DFT results

Q: What does HSE give for Be on Ga's site next to In on Ga's site in β-Ga2O3 (space group C2/m) (charge +1, spin 1, on the Ga site with 4 O at a mean 1.84 Å and the Ga site with 6 O at a mean 2.00 Å, about C1 symmetry, nucleus: O with 3 Ga at 1.87 to 2.00 Å, 4.55 Å from the atom with the most spin)?
A: The ¹⁷O HFC principal value Aii (lowest in magnitude) is -6.11 MHz, the ¹⁷O A-tensor eigenvalue of intermediate magnitude is -6.19 MHz, the principal component of A(¹⁷O) with the largest absolute value is -64.7 MHz and the core-polarisation term of the isotropic ¹⁷O HFCC is 16.6 MHz.

Q: What does HSE give for Ru on Zr's site in monoclinic ZrO2 (space group P21/c) (charge -1, spin 1/2, about C1 symmetry, nucleus: O with 3 Zr at 2.13 to 2.28 Å and 1 Ru at 2.23 Å, 2.23 Å from the atom with the most spin)?
A: The ¹⁷O HFC principal value Aii (lowest in magnitude) is -2.47 MHz, the ¹⁷O A-tensor eigenvalue of intermediate magnitude is -3.44 MHz, the principal component of A(¹⁷O) with the largest absolute value is -9.12 MHz and the core-polarisation term of the isotropic ¹⁷O HFCC is 0.53 MHz.

Q: What does HSE give for Ga on Al's site next to Y on Al's site in α-Al2O3 (space group R-3c) (charge +1, spin 1/2, about C1 symmetry, nucleus: O with 4 Al at 1.87 to 2.02 Å, 2.43 Å from the atom with the most spin)?
A: The ¹⁷O HFC principal value Aii (lowest in magnitude) is 4.23 MHz, the ¹⁷O A-tensor eigenvalue of intermediate magnitude is 4.35 MHz, the principal component of A(¹⁷O) with the largest absolute value is -66.4 MHz and the core-polarisation term of the isotropic ¹⁷O HFCC is 19.6 MHz.

Task: estimate the HSE result for the Al_{Hf}–La_{Zr} complex in ordered Hf0.5Zr0.5O2 (space group No. 7) (polar orthorhombic phase, Hf and Zr in alternate (001) planes, charge -1, spin 1/2, about C1 symmetry, nucleus: O with 2 Zr at 2.04 to 2.17 Å and 1 Hf at 2.13 Å, 4.57 Å from the atom with the most spin) (remark: this charge is never the stable one).
Answer: ¹⁷O HFC principal value Aii (lowest in magnitude) -0.69 MHz, ¹⁷O A-tensor eigenvalue of intermediate magnitude -0.85 MHz, principal component of A(¹⁷O) with the largest absolute value -17.1 MHz and core-polarisation term of the isotropic ¹⁷O HFCC 4.48 MHz

Q: What does HSE give for the Al_{Si}–F_{O} complex in zirconium(IV) silicate (ZrSiO4) (space group No. 141) (charge -1, spin 1/2, about Cs symmetry, nucleus: O with 1 Si at 1.62 Å and 2 Zr at 2.14 to 2.27 Å, 2.27 Å from the atom with the most spin)?
A: The ¹⁷O HFC principal value Aii (lowest in magnitude) is 0.24 MHz, the ¹⁷O A-tensor eigenvalue of intermediate magnitude is 2.14 MHz, the principal component of A(¹⁷O) with the largest absolute value is 2.28 MHz and the core-polarisation term of the isotropic ¹⁷O HFCC is -0.05 MHz.

Q: What does HSE give for Sc on Mg's site next to a vacancy of Mg in MgO (space group Fm-3m) (charge +1, spin 1, about C2v symmetry, nucleus: O with 6 Mg at 2.07 to 2.13 Å, 2.95 Å from the atom with the most spin, mean of 2 alike) (remark: HSE06, which gave the structure, may spread the hole too far)?
A: The ¹⁷O HFC principal value Aii (lowest in magnitude) is 1.50 MHz, the ¹⁷O A-tensor eigenvalue of intermediate magnitude is 1.53 MHz, the principal component of A(¹⁷O) with the largest absolute value is -5.94 MHz and the core-polarisation term of the isotropic ¹⁷O HFCC is 1.97 MHz.

Task: estimate the HSE result for the N_{O}–Ta_{Hf} complex in baddeleyite-type hafnium(IV) oxide (charge +1, spin 1/2, on the O site with 3 Hf at a mean 2.08 Å, about C1 symmetry, nucleus: O with 3 Hf at 2.05 to 2.13 Å, 2.79 Å from the atom with the most spin) (remark: this charge is never the stable one).
Answer: ¹⁷O HFC principal value Aii (lowest in magnitude) -2.12 MHz, ¹⁷O A-tensor eigenvalue of intermediate magnitude -2.30 MHz, principal component of A(¹⁷O) with the largest absolute value -14.8 MHz and core-polarisation term of the isotropic ¹⁷O HFCC 3.32 MHz

Task: estimate the HSE result for Ge on Si's site next to interstitial Cu in alpha-quartz SiO2 (space group P3221) (charge 0, spin 1/2, about C1 symmetry, nucleus: O with 2 Si at 1.65 to 1.66 Å and 1 Cu at 1.98 Å, 1.98 Å from the atom with the most spin) (remark: this charge is never the stable one).
Answer: ¹⁷O HFC principal value Aii (lowest in magnitude) -17.1 MHz, ¹⁷O A-tensor eigenvalue of intermediate magnitude -17.2 MHz, principal component of A(¹⁷O) with the largest absolute value -26.2 MHz and core-polarisation term of the isotropic ¹⁷O HFCC 1.75 MHz

Task: estimate the HSE result for the Cu_{Zn}–Sn_{Zn} complex in zinc monoxide (ZnO) (charge +2, spin 1/2, about C1 symmetry, nucleus: O with 4 Zn at 1.96 to 1.98 Å, 4.88 Å from the atom with the most spin).
Answer: ¹⁷O HFC principal value Aii (lowest in magnitude) -0.83 MHz, ¹⁷O A-tensor eigenvalue of intermediate magnitude -0.85 MHz, principal component of A(¹⁷O) with the largest absolute value -2.78 MHz and core-polarisation term of the isotropic ¹⁷O HFCC 0.47 MHz

Task: estimate the HSE result for the V_{O}–H_{i} complex in A-lanthanum sesquioxide (charge -3, spin 1, on the O site with 4 La at a mean 2.39 Å, about C3v symmetry, nucleus: O with 4 La at 2.34 to 2.43 Å, 2.39 Å from the atom with the most spin, mean of 6 alike) (remark: not fully relaxed).
Answer: ¹⁷O HFC principal value Aii (lowest in magnitude) -0.16 MHz, ¹⁷O A-tensor eigenvalue of intermediate magnitude -0.63 MHz, principal component of A(¹⁷O) with the largest absolute value -3.06 MHz and core-polarisation term of the isotropic ¹⁷O HFCC 0.55 MHz

Task: estimate the HSE result for the Ti_{Hf}–H_{i} complex in hafnium(IV) silicate (HfSiO4) (space group No. 141) (charge 0, spin 1/2, about C1 symmetry, nucleus: O with 1 Si at 1.61 Å, 1 Ti at 2.09 Å and 1 Hf at 2.21 Å, 2.09 Å from the atom with the most spin).
Answer: ¹⁷O HFC principal value Aii (lowest in magnitude) 0.22 MHz, ¹⁷O A-tensor eigenvalue of intermediate magnitude 6.57 MHz, principal component of A(¹⁷O) with the largest absolute value 7.49 MHz and core-polarisation term of the isotropic ¹⁷O HFCC 1.02 MHz

Q: What does HSE give for the F_{O}–F_{O} complex in rutile titanium(IV) oxide (space group No. 136) (charge +1, spin 1/2, about C1 symmetry, nucleus: O with 3 Ti at 1.90 to 2.03 Å, 2.03 Å from the atom with the most spin) (remark: this charge is never the stable one)?
A: The ¹⁷O HFC principal value Aii (lowest in magnitude) is 1.23 MHz, the ¹⁷O A-tensor eigenvalue of intermediate magnitude is 7.27 MHz, the principal component of A(¹⁷O) with the largest absolute value is 8.26 MHz and the core-polarisation term of the isotropic ¹⁷O HFCC is -1.17 MHz.